Calculated properties

Calculations on Hf5N4 (P-3m1) with r2SCAN yield a theoretical band gap of 0.0 eV.
Calculations on ferroelectric LiTaO₃ (R3c, no. 161) with DD-RSH-CAM with spin-orbit coupling yield a theoretical band gap of 6.5 eV. As measured, it has a band gap of 4.7 eV.